First-principles data

| crystal | system | method | remark | result |
|---|---|---|---|---|
| excess fluorine atom in a-Mo2C | not ZPE-corrected, mean across cells | RPBE on rescaled r²SCAN geometries | not checked against measurements; a most stable site has a host atom moved to another place, and a lower one may have been missed; a site's energy may be too low, if the glass itself settled; a learned potential made the glass | E_sol (most stable site, per atom, vs. F2 gas) -1.22 eV |
| excess nitrogen atom in a-Ti37Al27C36 | in one cell, at the most stable site, with nearby atoms Al 1.95, Ti 2.04, Ti 2.07, Ti 2.16, Ti 2.23, Ti 2.50 Å away, without zero-point energy | RPBE on rescaled r²SCAN geometries | not checked against measurements; the glass itself settled at a site, which makes this unsure; a learned potential made the glass | E_sol (most stable site, per atom, vs. N2 gas) -1.81 eV |
| an extra H atom in amorphous TiN | mean over cells, without zero-point energy | DFT (r2SCAN) | not checked against measurements; a learned potential made the glass | E_sol (most stable site, per atom, vs. H2 gas) -0.71 eV |
| excess hydrogen atom in a-MoN | not ZPE-corrected, mean across cells | PBEsol on rescaled r²SCAN geometries | not checked against measurements; a learned potential made the glass | E_sol (most stable site, per atom, vs. H2 gas) -0.48 eV |